Calculations on an yttrium-for-aluminum substitution in Al7BN8 (No. 8) (ordered compound, not a random alloy, Wyckoff site 4b, 4 × N at d_avg = 1.90 Å) with DFT (r2SCAN) yield a unpaired electrons (charge +3) of 1, a unpaired electrons (charge +2) of 0.0, a unpaired electrons (charge 0) of 0.0, a unpaired electrons (charge -1) of 1, a unpaired electrons (charge -2) of 0.0 and a local moment on the Y atom (charge +3, in its PAW sphere) of 0.03 μB. Calculations on In on Si's site in diamond cubic Si (Fd-3m) with DFT (r2SCAN) yield a unpaired electrons (charge 0) of 1, a unpaired electrons (charge -1) of 0.0 and a local moment on the In atom (charge 0, in its PAW sphere) of 0.08 μB. With DFT (r2SCAN), we obtain for La on Zr's site in HfZrO4 (Cmmm) a unpaired electrons (charge 0) of 1 and a unpaired electrons (charge -1) of 0.0. With DFT (r2SCAN), we obtain for a platinum-for-gallium substitution in hexagonal gallium nitride (remark: the spin is unsure) a unpaired electrons (charge +3) of 0.0, a unpaired electrons (charge +2) of 1, a unpaired electrons (charge +1) of 2, a unpaired electrons (charge 0) of 3, a unpaired electrons (charge -1) of 2 and a unpaired electrons (charge -2) of 1. With r2SCAN+rVV10, we obtain for interstitial B in wurtzite CdS (P63mc) (remark: the spin is unsure; a lower state may be missing) a unpaired electrons (charge +3) of 0.0, a unpaired electrons (charge +1) of 0.0, a unpaired electrons (charge 0) of 1 and a local moment on the B atom (charge 0, in its PAW sphere) of 0.19 μB. Calculations on arsenic in an interstitial position in cubic aluminum phosphide with DFT (r2SCAN) (remark: the spin is unsure; a lower state may be missing; the guest may have taken a host atom's site) yield a unpaired electrons (charge +3) of 0.0. Calculations on a vanadium-for-silicon substitution in α-quartz silica (No. 154) with DFT (r2SCAN) yield a unpaired electrons (charge +1) of 0.0, a unpaired electrons (charge 0) of 1, a unpaired electrons (charge -1) of 2, a local moment on the V atom (charge 0, in its PAW sphere) of 0.94 μB and a local moment on the V atom (charge -1, in its PAW sphere) of 1.81 μB. Calculations on an iridium-for-boron substitution in h-boron nitride (No. 194) with r2SCAN+rVV10 (remark: the spin is unsure) yield a unpaired electrons (charge +2) of 0.0, a unpaired electrons (charge +1) of 1, a unpaired electrons (charge 0) of 0.0, a unpaired electrons (charge -1) of 1, a unpaired electrons (charge -3) of 1 and a local moment on the Ir atom (charge +1, in its PAW sphere) of 0.51 μB. Calculations on a tantalum-for-hafnium substitution in HfSiO4 (hafnium silicate) (No. 141) with DFT (r2SCAN) (remark: the spin is unsure) yield a unpaired electrons (charge +1) of 0.0, a unpaired electrons (charge 0) of 1, a unpaired electrons (charge -1) of 2, a local moment on the Ta atom (charge 0, in its PAW sphere) of 0.76 μB and a local moment on the Ta atom (charge -1, in its PAW sphere) of 1.44 μB. With DFT (r2SCAN), we obtain for a tungsten-for-aluminum substitution in yttrium aluminum garnet (YAG) (16a site, CN = 6 (O), d_avg = 1.92 Å) (remark: the spin is unsure) a unpaired electrons (charge +3) of 0.0, a unpaired electrons (charge +2) of 1, a unpaired electrons (charge +1) of 2, a unpaired electrons (charge 0) of 3, a unpaired electrons (charge -1) of 2 and a local moment on the W atom (charge +2, in its PAW sphere) of 0.84 μB. Calculations on a palladium-for-zirconium substitution in monoclinic zirconium dioxide (No. 14) with DFT (r2SCAN) (remark: the spin is unsure) yield a unpaired electrons (charge 0) of 0.0, a unpaired electrons (charge -1) of 1, a unpaired electrons (charge -2) of 0.0, a unpaired electrons (charge -3) of 1, a unpaired electrons (charge -4) of 0.0 and a local moment on the Pd atom (charge -1, in its PAW sphere) of 0.64 μB. With DFT (r2SCAN), we obtain for molybdenum in an interstitial position in wurtzite aluminum nitride (remark: the spin is unsure; a lower state may be missing; the guest may have taken a host atom's site) a unpaired electrons (charge +5) of 1, a unpaired electrons (charge +4) of 2, a local moment on the Mo atom (charge +5, in its PAW sphere) of 0.81 μB and a local moment on the Mo atom (charge +4, in its PAW sphere) of 1.48 μB. Calculations on an antimony-for-silicon substitution in Si2CN4 (silicon carbodiimide nitride) (No. 41) with DFT (r2SCAN) yield a unpaired electrons (charge +1) of 0.0, a unpaired electrons (charge 0) of 1 and a unpaired electrons (charge -1) of 0.0. With DFT (r2SCAN), we obtain for a lead-for-gallium substitution in CuAu-ordered AlGaAs2 (No. 115) (ordered phase of the alloy) a unpaired electrons (charge +1) of 0.0, a unpaired electrons (charge 0) of 1, a unpaired electrons (charge -1) of 0.0 and a local moment on the Pb atom (charge 0, in its PAW sphere) of 0.09 μB. Calculations on a carbon-for-selenium substitution in gamma-indium monoselenide (3a site, CN = 3 (In), d_avg = 2.65 Å) with r2SCAN+rVV10 yield a unpaired electrons (charge 0) of 0.0, a unpaired electrons (charge -1) of 1 and a local moment on the C atom (charge -1, in its PAW sphere) of 0.40 μB. With DFT (r2SCAN), we obtain for molybdenum in an interstitial position in corundum-type gallium(III) oxide (remark: the spin is unsure; a lower state may be missing) a unpaired electrons (charge +2) of 2 and a local moment on the Mo atom (charge +2, in its PAW sphere) of 1.75 μB.